Task: estimate the PBEsol, harmonic result for Ca2Au2Bi (space group No. 65).
Answer: lowest Γ-point optical phonon frequency (PBEsol, negative if imaginary) 42 cm⁻¹, ω_max(Γ) (PBEsol, no NAC) 178 cm⁻¹, min ω_ph(q) over cell-doubling q (PBEsol, < 0 if imaginary) -16 cm⁻¹, PBEsol minimum phonon frequency ω_min (negative if imaginary, otherwise set to 0) -16 cm⁻¹ and upper edge of the PBEsol phonon spectrum 218 cm⁻¹

Q: What does HSE give for Cs3TlCl4 (space group Pm-3m)?
A: The calculated minimum vertical gap between the valence and conduction bands is 4.84 eV.

Q: What does at 0 K, r2SCAN give for Tl3V5O14 (space group P31m)?
A: The maximum clamped Pockels coefficient r^S is 13.33 pm/V, the clamped (n³r)_max is 130.9 pm/V and the maximum clamped n³r/ε (ε along the applied field) is 3.82 pm/V.

Q: What does derived from perturbation theory for the dielectric response (r2SCAN) give for rucklidgeite (PbBi2Te4) (space group R-3m)?
A: The maximum refractive index n over all polarization directions is 5.20 and the mean Born dynamical charge on Pb is 5.42 e.

Task: estimate the r²SCAN result for BaMgF4 (space group Cmc21).
Answer: electronic contribution to the dielectric constant 2.23, lowest Γ-point optical vibrational wavenumber 56 cm⁻¹ and wavenumber of the highest vibrational mode at the Brillouin zone center with TO–LO splitting 569 cm⁻¹

Task: estimate the r²SCAN result for ordered CuTe0.5Se0.5 (space group No. 99).
Answer: atomic volume 21.4 Å3/atom

Task: estimate the r2SCAN+rVV10 result for CaCuSb (space group No. 194).
Answer: average 400–700 nm optical absorption per particle volume for a small spherical nanoparticle in water 12.6 μm² per μm³

Q: What does r²SCAN give for Li2PtSn (space group No. 216)?
A: The average 700–1350 nm optical absorption per particle volume for a small spherical nanoparticle in water is 1.8 μm² per μm³ and the average 400–700 nm optical absorption per particle volume for a small spherical nanoparticle in water is 47.7 μm² per μm³.

Task: estimate the r2SCAN+rVV10 result for RbKO (space group No. 189).
Answer: density 3.77 g cm⁻³, energy relative to competing phases 16 meV atom⁻¹ and cohesion energy 2.69 eV/atom

Task: estimate the r²SCAN result for Mg9NiCu8Sn9 (space group I-4m2).
Answer: density 5.83 g cm⁻³, energy relative to competing phases 2 meV atom⁻¹, cohesion energy 3.18 eV/atom and DOS at E_F 0.37 per eV per atom

Task: estimate the r²SCAN result for CaBe2Si2 (space group No. 139).
Answer: density 2.52 g cm⁻³, cohesion energy 4.06 eV/atom and DOS at E_F 0.186 per eV per atom

Task: estimate the r²SCAN result for Li2CuH (space group R-3m).
Answer: magnetic moment 0.00 μB per atom

Q: What does r²SCAN give for Ca2PdAs (space group No. 225)?
A: The solar absorptance α_s (flat surface) is 53 %, the −Re(ε)/Im(ε) at a wavelength of 633 nm is 0.00, the R at 633 nm is 43 % and the visible light transmission (VLT) at 10 nm film thickness is 26 %.

Q: What does r²SCAN give for ZrZnGe (space group I4/mmm)?
A: The formation energy from the elements is -0.60 eV/atom.

Q: What does r²SCAN give for O3-NaRhO2 (space group R-3m)?
A: The density is 6.05 g cm⁻³ and the energy relative to competing phases is -80 meV atom⁻¹.

Task: estimate the r2SCAN+U result for YCrF6 (space group No. 148).
Answer: atomic volume 10.7 Å3/atom